Relaxed structures from a DFT study of Ge on Si's site near the interface of pseudomorphic Si0.5Ge0.5 on Si(001)

They can include metastable forms and reference structures, such as a clean host or a free molecule. Learned potentials proposed many of the starting structures, and made any amorphous part.

A periodic cell (Ge61Si179), relaxed in r2SCAN:
240
Lattice="12.174 0 0 0 12.174 0 0 0 33.1968" pbc="T T T"
Ge 7.906 0.596 0.703
Si 11.587 1.819 0.688
Si 3.042 3.024 0.743
Si 6.672 4.266 0.684
Ge 10.342 5.472 0.68
Ge 1.831 6.672 0.728
Si 5.462 7.965 0.701
Ge 9.114 9.163 0.714
Ge 0.624 10.312 0.712
Si 4.265 11.573 0.738
Ge 0.021 0.021 2.122
Si 3.649 1.209 2.122
Ge 7.247 2.453 2.119
Ge 10.992 3.629 2.11
Si 2.411 4.818 2.122
Ge 6.071 6.11 2.064
Ge 9.782 7.317 2.139
Si 1.224 8.498 2.134
Si 4.889 9.763 2.107
Si 8.477 10.962 2.136
Si 1.859 0.615 3.522
Si 5.441 1.793 3.526
Ge 9.123 3.043 3.529
Si 0.622 4.259 3.528
Ge 4.226 5.477 3.508
Ge 7.896 6.73 3.534
Si 11.631 7.881 3.526
Ge 3.053 9.15 3.517
Si 6.678 10.364 3.519
Ge 10.314 11.558 3.516
Si 6.076 -0.001 4.907
Ge 1.219 2.428 4.948
Ge 4.858 3.62 4.948
Si 0.019 6.066 4.895
Si 3.643 7.306 4.907
Si 7.282 8.564 4.902
Ge 10.988 9.702 4.912
Si 2.462 11.005 4.91
Ge 9.72 1.213 4.996
Ge 8.492 4.873 4.97
Si 7.846 0.617 6.332
Ge 1.84 6.662 6.316
Ge 5.47 7.905 6.293
Ge 9.117 9.091 6.326
Ge 0.641 10.42 6.336
Si 4.262 11.598 6.282
Si 11.571 1.817 6.377
Si 3.032 3.056 6.367
Si 6.681 4.221 6.357
Ge 10.389 5.479 6.35
Ge 3.653 1.217 7.745
Si 7.258 2.416 7.719
Si 10.985 3.627 7.727
Si 2.458 4.851 7.748
Ge 1.2 8.525 7.737
Ge 4.849 9.778 7.701
Ge 8.545 10.989 7.725
Si 0.003 0.039 7.785
Ge 6.078 6.053 7.754
Si 9.716 7.28 7.758
Si 5.48 1.865 9.146
Ge 9.124 3.017 9.079
Si 4.241 5.443 9.149
Si 7.917 6.694 9.122
Ge 6.696 10.369 9.149
Si 10.377 11.55 9.14
Si 1.816 0.621 9.159
Ge 0.623 4.241 9.155
Ge 11.523 7.905 9.178
Ge 3.032 9.153 9.176
Ge 9.734 1.184 10.548
Si 4.831 3.642 10.534
Ge 8.511 4.872 10.515
Si 2.402 10.999 10.531
Ge 6.104 0.062 10.573
Si 1.26 2.418 10.568
Si 0.033 6.08 10.557
Ge 3.657 7.263 10.575
Ge 7.31 8.498 10.561
Si 10.913 9.754 10.551
Ge 10.369 5.495 11.938
Ge 0.586 10.365 11.928
Ge 4.212 11.604 11.947
Si 7.932 0.62 12.002
Ge 11.6 1.807 11.965
Si 3.046 3.05 11.953
Ge 6.665 4.222 11.951
Si 1.819 6.639 11.962
Si 5.487 7.882 11.96
Si 9.121 9.184 11.954
Si 3.642 1.261 13.345
Ge 1.215 8.486 13.333
Ge 4.881 9.723 13.329
Si 7.331 2.424 13.371
Ge 10.959 3.66 13.399
Si 2.433 4.85 13.359
Ge 6.057 6.079 13.405
Ge 9.69 7.342 13.358
Si 8.556 10.981 13.351
Si 12.159 12.152 13.377
Ge 1.825 0.617 14.737
Si 10.358 11.555 14.745
Ge 5.474 1.835 14.763
Si 9.101 3.069 14.766
Si 0.636 4.275 14.754
Si 4.214 5.453 14.787
Si 7.906 6.666 14.783
Ge 11.539 7.948 14.796
Ge 3.059 9.078 14.785
Ge 6.727 10.374 14.756
Ge 9.752 1.229 16.132
Ge 1.224 2.469 16.186
Si 4.866 3.673 16.171
Si 8.516 4.866 16.16
Ge 0.01 6.07 16.186
Si 3.653 7.252 16.189
Ge 7.312 8.496 16.185
Si 10.939 9.785 16.182
Ge 2.434 10.949 16.193
Si 6.055 12.169 16.167
Si 6.69 4.279 17.532
Ge 7.886 0.601 17.561
Si 11.561 1.834 17.569
Si 3.079 3.059 17.566
Si 10.323 5.455 17.553
Si 1.845 6.697 17.577
Si 5.452 7.897 17.56
Si 9.154 9.133 17.565
Si 0.576 10.352 17.565
Si 4.277 11.569 17.568
Si 12.167 0.006 18.925
Si 3.662 1.224 18.922
Si 7.287 2.471 18.926
Si 10.943 3.649 18.927
Si 2.444 4.87 18.933
Si 6.086 6.087 18.92
Si 9.748 7.295 18.912
Si 1.211 8.526 18.919
Si 4.867 9.733 18.918
Si 8.525 10.93 18.942
Si 1.827 0.614 20.276
Si 5.477 1.837 20.29
Si 9.12 3.048 20.289
Si 0.606 4.26 20.279
Si 4.266 5.479 20.292
Si 7.916 6.699 20.275
Si 11.567 7.904 20.282
Si 3.038 9.138 20.28
Si 6.691 10.334 20.288
Si 10.346 11.567 20.29
Si 6.088 0 21.638
Si 9.73 1.218 21.646
Si 1.214 2.436 21.641
Si 8.521 4.877 21.646
Si 0.002 6.084 21.646
Si 3.651 7.31 21.641
Si 7.304 8.515 21.649
Si 10.957 9.735 21.642
Si 2.433 10.962 21.642
Si 4.867 3.656 21.656
Si 7.909 0.606 23.007
Si 11.561 1.828 23.001
Si 3.037 3.046 23.006
Si 6.697 4.264 23.009
Si 10.348 5.48 23.006
Si 1.827 6.697 23.004
Si 5.476 7.911 23.006
Si 9.131 9.129 23.005
Si 0.607 10.349 23.003
Si 4.26 11.569 23
Si 12.169 0.001 24.363
Si 3.65 1.219 24.363
Si 7.304 2.434 24.366
Si 10.955 3.653 24.366
Si 2.432 4.872 24.367
Si 6.084 6.087 24.37
Si 9.74 7.305 24.368
Si 1.216 8.523 24.364
Si 4.869 9.741 24.361
Si 8.52 10.954 24.366
Si 1.823 0.612 25.721
Si 5.476 1.827 25.723
Si 9.131 3.041 25.727
Si 0.605 4.266 25.727
Si 4.259 5.476 25.727
Si 7.913 6.695 25.728
Si 11.565 7.916 25.728
Si 3.043 9.132 25.721
Si 6.693 10.346 25.724
Si 10.345 11.566 25.727
Si 6.084 -0.001 27.082
Si 9.738 1.217 27.09
Si 1.217 2.439 27.084
Si 4.87 3.65 27.087
Si 8.521 4.866 27.088
Si 12.171 6.091 27.09
Si 3.648 7.305 27.082
Si 7.302 8.52 27.086
Si 10.954 9.742 27.089
Si 2.433 10.96 27.079
Si 7.907 0.608 28.445
Si 11.568 1.828 28.447
Si 3.044 3.046 28.446
Si 6.695 4.256 28.45
Si 10.345 5.478 28.449
Si 1.825 6.701 28.448
Si 5.474 7.907 28.44
Si 9.125 9.133 28.449
Si 0.611 10.354 28.442
Si 4.258 11.566 28.441
Si 0.011 0.004 29.807
Si 3.649 1.218 29.805
Si 7.298 2.428 29.814
Si 10.959 3.651 29.81
Si 2.439 4.874 29.807
Si 6.079 6.082 29.805
Si 9.729 7.303 29.807
Si 1.217 8.532 29.805
Si 4.866 9.735 29.794
Si 8.517 10.961 29.81
Si 1.835 0.606 31.179
Si 5.464 1.827 31.175
Si 9.13 3.037 31.166
Si 0.619 4.255 31.165
Si 4.259 5.48 31.179
Si 7.897 6.696 31.167
Si 11.559 7.919 31.155
Si 3.048 9.134 31.165
Si 6.683 10.349 31.16
Si 10.354 11.573 31.157
Si 9.765 1.221 32.528
Si 1.235 2.435 32.541
Si 4.845 3.647 32.547
Si 8.485 4.855 32.514
Si 0.005 6.091 32.496
Si 3.667 7.319 32.531
Si 7.277 8.523 32.522
Si 10.954 9.746 32.507
Si 2.47 10.958 32.538
Si 6.055 12.164 32.524

A periodic cell (Ge61Si179, charge +1, net moment 1 μB), relaxed in r2SCAN:
240
Lattice="12.174 0 0 0 12.174 0 0 0 33.1968" pbc="T T T"
Ge 7.905 0.598 0.699
Si 11.586 1.822 0.684
Si 3.041 3.026 0.74
Si 6.671 4.268 0.681
Ge 10.342 5.474 0.675
Ge 1.83 6.674 0.724
Si 5.46 7.967 0.697
Ge 9.112 9.165 0.709
Ge 0.623 10.314 0.708
Si 4.263 11.575 0.735
Ge 0.019 0.026 2.119
Si 3.647 1.212 2.12
Ge 7.244 2.456 2.117
Ge 10.991 3.634 2.108
Si 2.409 4.822 2.12
Ge 6.068 6.113 2.061
Ge 9.779 7.321 2.136
Si 1.222 8.502 2.131
Si 4.886 9.766 2.104
Si 8.474 10.965 2.134
Si 1.858 0.616 3.518
Si 5.441 1.794 3.522
Ge 9.124 3.044 3.524
Si 0.623 4.261 3.526
Ge 4.227 5.478 3.505
Ge 7.896 6.73 3.529
Si 11.63 7.882 3.521
Ge 3.051 9.151 3.513
Si 6.677 10.364 3.515
Ge 10.313 11.56 3.51
Si 6.074 0.001 4.906
Ge 1.218 2.431 4.947
Ge 4.857 3.623 4.947
Si 0.018 6.07 4.894
Si 3.641 7.309 4.906
Si 7.279 8.566 4.901
Ge 10.984 9.706 4.909
Si 2.459 11.007 4.909
Ge 9.718 1.216 4.996
Ge 8.49 4.876 4.969
Si 7.846 0.618 6.329
Ge 10.39 5.478 6.347
Ge 1.841 6.662 6.314
Ge 5.47 7.904 6.29
Ge 9.117 9.091 6.322
Ge 0.639 10.419 6.333
Si 4.261 11.598 6.279
Si 11.571 1.817 6.374
Si 3.033 3.056 6.364
Si 6.682 4.221 6.354
Ge 3.652 1.218 7.747
Si 7.259 2.418 7.722
Si 10.986 3.63 7.728
Si 2.458 4.852 7.749
Ge 1.198 8.527 7.738
Ge 4.846 9.78 7.702
Ge 8.543 10.991 7.726
Si 0.002 0.04 7.785
Ge 6.077 6.056 7.754
Si 9.714 7.283 7.759
Si 5.481 1.863 9.144
Ge 9.127 3.017 9.078
Si 4.244 5.441 9.148
Si 7.919 6.692 9.121
Ge 6.696 10.366 9.147
Si 10.377 11.549 9.137
Si 1.816 0.62 9.157
Ge 0.626 4.239 9.155
Ge 11.525 7.904 9.177
Ge 3.033 9.15 9.176
Si 4.833 3.642 10.537
Ge 8.513 4.873 10.52
Si 2.4 10.999 10.534
Ge 6.102 0.061 10.575
Ge 9.734 1.185 10.552
Si 1.26 2.418 10.57
Si 0.034 6.081 10.561
Ge 3.658 7.263 10.579
Ge 7.31 8.498 10.564
Si 10.912 9.756 10.553
Ge 10.374 5.493 11.94
Ge 0.587 10.363 11.929
Ge 4.213 11.6 11.948
Si 7.933 0.616 12.003
Ge 11.603 1.804 11.965
Si 3.049 3.048 11.953
Ge 6.668 4.22 11.952
Si 1.822 6.637 11.964
Si 5.49 7.879 11.962
Si 9.124 9.18 11.955
Si 3.642 1.26 13.348
Ge 1.216 8.486 13.338
Ge 4.881 9.722 13.334
Si 7.331 2.422 13.374
Ge 10.96 3.658 13.403
Si 2.435 4.848 13.362
Ge 6.058 6.078 13.41
Ge 9.691 7.341 13.363
Si 8.555 10.979 13.354
Si 12.159 12.151 13.381
Ge 1.827 0.614 14.739
Si 10.36 11.552 14.748
Ge 5.476 1.832 14.765
Si 9.103 3.066 14.768
Si 0.639 4.271 14.756
Si 4.216 5.451 14.79
Si 7.909 6.663 14.787
Ge 11.543 7.944 14.799
Ge 3.062 9.075 14.788
Ge 6.73 10.371 14.76
Ge 9.752 1.226 16.136
Ge 1.225 2.467 16.19
Si 4.868 3.671 16.174
Si 8.517 4.864 16.164
Ge 0.012 6.067 16.19
Si 3.654 7.25 16.193
Ge 7.313 8.494 16.189
Si 10.939 9.783 16.186
Ge 2.434 10.948 16.198
Si 6.055 12.168 16.17
Si 6.692 4.277 17.534
Ge 7.888 0.598 17.564
Si 11.564 1.831 17.572
Si 3.082 3.056 17.568
Si 10.325 5.452 17.556
Si 1.848 6.694 17.58
Si 5.455 7.895 17.564
Si 9.156 9.13 17.569
Si 0.578 10.349 17.568
Si 4.279 11.566 17.571
Si 12.167 0.004 18.927
Si 3.662 1.222 18.924
Si 7.288 2.469 18.928
Si 10.944 3.647 18.929
Si 2.445 4.868 18.935
Si 6.087 6.085 18.923
Si 9.749 7.293 18.915
Si 1.212 8.524 18.921
Si 4.868 9.732 18.921
Si 8.525 10.928 18.945
Si 1.829 0.612 20.278
Si 5.478 1.835 20.292
Si 9.121 3.046 20.29
Si 0.607 4.258 20.28
Si 4.268 5.477 20.293
Si 7.917 6.697 20.277
Si 11.569 7.902 20.284
Si 3.039 9.136 20.282
Si 6.693 10.332 20.291
Si 10.347 11.565 20.292
Si 9.73 1.217 21.647
Si 1.214 2.434 21.642
Si 8.521 4.875 21.647
Si 0.003 6.082 21.647
Si 3.652 7.308 21.643
Si 10.957 9.733 21.643
Si 2.433 10.961 21.643
Si 6.088 12.172 21.64
Si 4.867 3.654 21.657
Si 7.304 8.513 21.651
Si 7.91 0.605 23.008
Si 11.562 1.827 23.002
Si 3.038 3.045 23.007
Si 6.698 4.263 23.009
Si 10.349 5.479 23.006
Si 1.828 6.696 23.005
Si 5.477 7.911 23.007
Si 9.132 9.128 23.006
Si 0.608 10.348 23.004
Si 4.261 11.568 23.001
Si 12.169 0.001 24.363
Si 3.649 1.219 24.363
Si 7.304 2.434 24.366
Si 10.955 3.652 24.365
Si 2.432 4.871 24.367
Si 6.084 6.087 24.37
Si 9.74 7.304 24.368
Si 1.216 8.523 24.364
Si 4.868 9.741 24.361
Si 8.52 10.954 24.366
Si 1.823 0.613 25.722
Si 5.477 1.827 25.723
Si 9.131 3.042 25.727
Si 0.606 4.266 25.726
Si 4.259 5.477 25.727
Si 7.914 6.695 25.727
Si 11.565 7.917 25.728
Si 3.043 9.133 25.721
Si 6.693 10.346 25.724
Si 10.345 11.566 25.727
Si 6.083 0 27.081
Si 9.737 1.218 27.089
Si 1.216 2.44 27.083
Si 4.869 3.65 27.086
Si 8.52 4.867 27.087
Si 12.17 6.091 27.089
Si 3.647 7.306 27.081
Si 7.301 8.521 27.085
Si 10.952 9.742 27.089
Si 2.432 10.96 27.079
Si 7.907 0.61 28.444
Si 11.568 1.829 28.445
Si 3.043 3.047 28.445
Si 6.695 4.257 28.448
Si 10.345 5.479 28.448
Si 1.825 6.702 28.447
Si 5.473 7.909 28.439
Si 9.124 9.134 28.448
Si 0.61 10.355 28.441
Si 4.257 11.568 28.44
Si 0.009 0.006 29.805
Si 3.647 1.219 29.803
Si 7.296 2.43 29.812
Si 10.958 3.653 29.808
Si 2.437 4.876 29.805
Si 6.077 6.083 29.803
Si 9.727 7.305 29.805
Si 1.215 8.534 29.803
Si 4.864 9.737 29.793
Si 8.515 10.963 29.808
Si 1.835 0.608 31.176
Si 5.464 1.83 31.173
Si 9.129 3.039 31.163
Si 0.619 4.257 31.163
Si 4.258 5.481 31.176
Si 7.897 6.698 31.165
Si 11.559 7.921 31.152
Si 3.046 9.136 31.163
Si 6.681 10.351 31.158
Si 10.353 11.575 31.155
Si 9.762 1.224 32.526
Si 1.234 2.438 32.539
Si 4.843 3.65 32.544
Si 8.482 4.857 32.511
Si 0.003 6.094 32.493
Si 3.664 7.321 32.527
Si 7.273 8.526 32.519
Si 10.951 9.75 32.505
Si 2.468 10.96 32.535
Si 6.051 12.167 32.522

A periodic cell (Ge61Si179, charge +2), relaxed in r2SCAN:
240
Lattice="12.174 0 0 0 12.174 0 0 0 33.1968" pbc="T T T"
Ge 7.903 0.602 0.696
Si 11.585 1.826 0.68
Si 3.04 3.03 0.738
Si 6.669 4.271 0.679
Ge 10.34 5.477 0.671
Ge 1.828 6.678 0.721
Si 5.457 7.971 0.694
Ge 9.109 9.169 0.706
Ge 0.62 10.318 0.704
Si 4.26 11.579 0.732
Ge 0.016 0.032 2.117
Si 3.644 1.217 2.118
Ge 7.241 2.462 2.116
Ge 10.989 3.64 2.107
Si 2.406 4.829 2.117
Ge 6.065 6.118 2.059
Ge 9.776 7.327 2.135
Si 1.218 8.508 2.128
Si 4.883 9.771 2.103
Si 8.47 10.971 2.133
Si 1.856 0.619 3.515
Si 5.44 1.797 3.52
Ge 9.124 3.046 3.52
Si 0.624 4.264 3.524
Ge 4.227 5.481 3.503
Ge 7.896 6.732 3.526
Si 11.629 7.885 3.518
Ge 3.05 9.154 3.51
Si 6.674 10.367 3.512
Ge 10.312 11.563 3.505
Si 6.073 0.006 4.906
Ge 1.216 2.436 4.946
Ge 4.856 3.628 4.947
Si 0.017 6.076 4.893
Si 3.639 7.315 4.905
Si 7.276 8.57 4.901
Ge 10.981 9.712 4.907
Si 2.457 11.011 4.908
Ge 9.717 1.222 4.996
Ge 8.489 4.881 4.969
Si 7.847 0.619 6.326
Ge 10.393 5.479 6.345
Ge 1.844 6.662 6.313
Ge 5.471 7.905 6.288
Ge 9.118 9.091 6.318
Ge 0.639 10.418 6.33
Si 4.26 11.599 6.276
Si 11.573 1.817 6.372
Si 3.034 3.056 6.362
Si 6.684 4.221 6.352
Ge 3.653 1.221 7.748
Si 7.261 2.422 7.724
Si 10.988 3.633 7.73
Ge 1.199 8.53 7.738
Ge 4.845 9.783 7.702
Ge 8.541 10.994 7.726
Si 0.002 0.042 7.785
Si 2.46 4.855 7.75
Ge 6.077 6.059 7.754
Si 9.715 7.286 7.758
Si 5.484 1.861 9.144
Ge 9.131 3.015 9.078
Si 4.248 5.439 9.148
Si 7.922 6.69 9.12
Ge 6.698 10.363 9.146
Si 10.379 11.547 9.135
Si 1.818 0.618 9.155
Ge 0.63 4.238 9.155
Ge 11.53 7.903 9.176
Ge 3.037 9.148 9.176
Si 4.836 3.642 10.54
Ge 8.516 4.875 10.524
Si 2.401 10.999 10.535
Ge 6.103 0.061 10.577
Ge 9.735 1.186 10.554
Si 1.263 2.418 10.572
Si 0.037 6.082 10.563
Ge 3.661 7.264 10.581
Ge 7.311 8.498 10.566
Si 10.912 9.757 10.555
Ge 10.38 5.489 11.941
Ge 0.591 10.359 11.93
Ge 4.217 11.595 11.948
Si 7.936 0.611 12.002
Ge 11.607 1.8 11.965
Si 3.053 3.044 11.953
Ge 6.673 4.216 11.953
Si 1.828 6.634 11.965
Si 5.495 7.874 11.964
Si 9.127 9.176 11.956
Ge 1.218 8.484 13.341
Ge 4.883 9.72 13.337
Si 3.644 1.257 13.351
Si 7.333 2.419 13.377
Ge 10.963 3.655 13.407
Si 2.438 4.846 13.365
Ge 6.062 6.076 13.414
Ge 9.694 7.338 13.366
Si 8.556 10.976 13.357
Si 12.16 12.149 13.385
Ge 1.832 0.608 14.74
Si 10.363 11.546 14.75
Ge 5.48 1.827 14.766
Si 9.108 3.06 14.769
Si 0.644 4.265 14.757
Si 4.221 5.446 14.791
Si 7.914 6.658 14.789
Ge 11.548 7.938 14.801
Ge 3.067 9.071 14.791
Ge 6.734 10.365 14.762
Ge 9.754 1.222 16.139
Ge 1.228 2.463 16.193
Si 4.87 3.667 16.177
Si 8.52 4.859 16.167
Ge 0.014 6.062 16.193
Si 3.657 7.247 16.197
Ge 7.314 8.49 16.193
Si 10.94 9.778 16.188
Ge 2.434 10.944 16.201
Si 6.055 12.164 16.173
Si 6.696 4.271 17.536
Ge 7.891 0.593 17.566
Si 11.567 1.825 17.574
Si 3.087 3.05 17.57
Si 10.329 5.447 17.558
Si 1.852 6.689 17.581
Si 5.458 7.89 17.567
Si 9.159 9.124 17.571
Si 0.581 10.343 17.57
Si 4.282 11.561 17.573
Si 12.167 -0.001 18.929
Si 3.662 1.217 18.926
Si 7.288 2.465 18.93
Si 10.945 3.642 18.931
Si 2.446 4.863 18.936
Si 6.089 6.08 18.925
Si 9.751 7.288 18.917
Si 1.212 8.519 18.923
Si 4.868 9.727 18.924
Si 8.525 10.923 18.947
Si 1.83 0.607 20.28
Si 5.48 1.83 20.293
Si 9.124 3.041 20.291
Si 0.609 4.254 20.282
Si 4.271 5.473 20.295
Si 7.92 6.693 20.279
Si 11.571 7.898 20.286
Si 3.041 9.132 20.283
Si 6.694 10.329 20.293
Si 10.349 11.56 20.294
Si 9.729 1.213 21.648
Si 1.214 2.431 21.643
Si 8.521 4.871 21.648
Si 0.003 6.079 21.648
Si 3.651 7.305 21.644
Si 10.957 9.73 21.645
Si 2.432 10.957 21.644
Si 6.088 12.169 21.642
Si 4.867 3.651 21.658
Si 7.304 8.51 21.652
Si 7.91 0.603 23.009
Si 11.562 1.825 23.003
Si 3.038 3.043 23.008
Si 6.699 4.261 23.01
Si 10.35 5.477 23.007
Si 1.829 6.694 23.006
Si 5.478 7.909 23.008
Si 9.133 9.126 23.007
Si 0.609 10.346 23.005
Si 4.262 11.566 23.002
Si 12.167 -0.001 24.363
Si 3.647 1.217 24.363
Si 7.302 2.433 24.366
Si 10.953 3.651 24.365
Si 2.43 4.87 24.367
Si 6.082 6.085 24.37
Si 9.738 7.303 24.368
Si 1.214 8.522 24.364
Si 4.867 9.74 24.362
Si 8.518 10.953 24.366
Si 1.822 0.613 25.722
Si 5.476 1.828 25.723
Si 9.13 3.043 25.727
Si 0.605 4.266 25.726
Si 4.258 5.477 25.727
Si 7.913 6.695 25.727
Si 11.564 7.917 25.728
Si 3.042 9.133 25.721
Si 6.692 10.347 25.724
Si 10.344 11.567 25.727
Si 6.08 0.002 27.08
Si 9.734 1.219 27.088
Si 1.213 2.441 27.082
Si 4.866 3.652 27.085
Si 8.517 4.868 27.086
Si 12.167 6.093 27.088
Si 3.644 7.307 27.08
Si 7.298 8.522 27.084
Si 10.949 9.744 27.088
Si 2.429 10.962 27.078
Si 7.905 0.613 28.443
Si 11.566 1.832 28.445
Si 3.041 3.05 28.444
Si 6.693 4.26 28.447
Si 10.343 5.482 28.447
Si 1.822 6.705 28.445
Si 5.471 7.911 28.439
Si 9.122 9.137 28.447
Si 0.608 10.358 28.44
Si 4.255 11.571 28.439
Si 0.005 0.01 29.804
Si 3.644 1.223 29.802
Si 7.292 2.433 29.81
Si 10.954 3.657 29.806
Si 2.433 4.88 29.802
Si 6.073 6.087 29.801
Si 9.723 7.309 29.804
Si 1.211 8.537 29.801
Si 4.86 9.741 29.791
Si 8.511 10.967 29.806
Si 11.556 7.925 31.15
Si 1.832 0.612 31.174
Si 5.461 1.834 31.171
Si 9.127 3.043 31.161
Si 0.617 4.261 31.161
Si 4.256 5.485 31.174
Si 7.894 6.702 31.162
Si 3.043 9.14 31.16
Si 6.679 10.355 31.156
Si 10.35 11.58 31.153
Si 9.758 1.23 32.524
Si 1.23 2.444 32.537
Si 4.838 3.655 32.542
Si 8.477 4.862 32.509
Si -0.001 6.099 32.491
Si 3.66 7.325 32.525
Si 7.268 8.53 32.516
Si 10.946 9.755 32.502
Si 2.465 10.966 32.533
Si 6.047 12.172 32.52
